When BaAu4In2 in I4/mmm is calculated with DFT-r2SCAN, the formation energy per atom is -0.49 eV/atom.
When Ba2O6PdPt in P-3m1 is calculated with DFT-r2SCAN, the formation energy per atom is -1.67 eV/atom.
We ran DFT-r2SCAN on Co2VGe in Fm-3m and found that its formation energy per atom is -0.24 eV/atom.
We ran DFT-r2SCAN on Ga2La5 in C2/c and found that its formation energy per atom is -0.39 eV/atom.
When CuLi2S4U in P2/m is calculated with DFT-r2SCAN, the formation energy per atom is -1.28 eV/atom.
We ran r2SCAN+rVV10 on AgBr5Cs2Rb in Cmc21 and found that its formation energy per atom is -1.45 eV/atom.
We ran DFT-r2SCAN on Al4Ga3 in Immm and found that its formation energy per atom is 0.08 eV/atom.
When K4N8NpPa3 in R-3m is calculated with DFT-r2SCAN, the formation energy per atom is -1.32 eV/atom.
We ran DFT-r2SCAN on InO6Y3 in R-3 and found that its formation energy per atom is -3.36 eV/atom.
We ran DFT-r2SCAN on CaMg2Si2 in I4/mmm and found that its formation energy per atom is -0.34 eV/atom.
When PuTaN3 in Pnma is calculated with DFT-r2SCAN, the formation energy per atom is -1.44 eV/atom.
When Al5La3S12 in Ia-3d is calculated with DFT-r2SCAN, the formation energy per atom is -1.76 eV/atom.
When IrTi in Cmcm is calculated with DFT-r2SCAN, the formation energy per atom is -0.95 eV/atom.
When C16H17NO4S2 in P-1 is calculated with r2SCAN+rVV10, the formation energy per atom is -0.20 eV/atom.
When BaMn2O6Tb in P21/c is calculated with r2SCAN+U, the formation energy per atom is -2.75 eV/atom.
When BaMg2In3 in Cmcm is calculated with DFT-r2SCAN, the formation energy per atom is -0.33 eV/atom.
When Ru6ScTa5 in Cmmm is calculated with DFT-r2SCAN, the formation energy per atom is -0.45 eV/atom.
We ran DFT-r2SCAN on F5PdTl2 in P4/mmm and found that its formation energy per atom is -1.76 eV/atom.
We ran DFT-r2SCAN on NScSnTi in P63mc and found that its formation energy per atom is -1.27 eV/atom.
When As2CuFe2H2O10 in P-1 is calculated with r2SCAN+U, the formation energy per atom is -1.33 eV/atom.
When Ba3Pb(BO3)3 in R-3 is calculated with DFT-r2SCAN, the formation energy per atom is -2.70 eV/atom.
When CaClPSr in P3m1 is calculated with r2SCAN+rVV10, the formation energy per atom is -1.94 eV/atom.
We ran DFT-r2SCAN on Ga3N3Ta4Y2 in C2/c and found that its formation energy per atom is -0.95 eV/atom.
When NpO12Tl2W3 in R-3m is calculated with DFT-r2SCAN, the formation energy per atom is -2.30 eV/atom.
We ran r2SCAN+U on CoF5Ru in C2/c and found that its formation energy per atom is -2.01 eV/atom.
We ran DFT-r2SCAN on face-centered cubic Rb and found that its formation energy per atom is 0.00 eV/atom.
When Ba2CaS3 in P-3m1 is calculated with r2SCAN+rVV10, the formation energy per atom is -2.42 eV/atom.
When La6InGe2S14 in P3 is calculated with DFT-r2SCAN, the formation energy per atom is -1.83 eV/atom.
We ran r2SCAN+rVV10 on AsCl6Rb in F-43m and found that its formation energy per atom is -1.11 eV/atom.
When TaNb6Ru in I4/mmm is calculated with DFT-r2SCAN, the formation energy per atom is -0.13 eV/atom.
When Sr3Tl5 in Cmcm is calculated with DFT-r2SCAN, the formation energy per atom is -0.44 eV/atom.
When InSc6Zn in P4/mmm is calculated with DFT-r2SCAN, the formation energy per atom is -0.23 eV/atom.